First-principles data

With MACE-MPA-0 (machine-learned potential), we obtain for Ag1 Pt1 Zr6 [Pm-3] an aggregate compressional wave velocity VP of 4.389 km s⁻¹, a S-wave velocity of the polycrystalline material of 1.943 km s⁻¹ and an elastic-constant Debye temperature TD of 237.8 K.
Calculations on Br3 Cl1 Rb4 [Pm-3m] with PET-MAD-S 1.6 (machine-learned potential) yield an aggregate compressional wave velocity VP of 2.740 km s⁻¹, a S-wave velocity of the polycrystalline material of 1.583 km s⁻¹ and an elastic-constant Debye temperature TD of 152.5 K.
With MACE-MPA-0 (machine-learned potential), we obtain for Ag7 Pd1 [Fm-3m] an aggregate compressional wave velocity VP of 3.623 km s⁻¹, a S-wave velocity of the polycrystalline material of 1.746 km s⁻¹ and an elastic-constant Debye temperature TD of 224.7 K.
Calculations on Ag1 Eu2 Mg1 [Amm2] with DFT (PBEsol) yield an aggregate compressional wave velocity VP of 2.593 km s⁻¹, a S-wave velocity of the polycrystalline material of 1.377 km s⁻¹ and an elastic-constant Debye temperature TD of 149.5 K.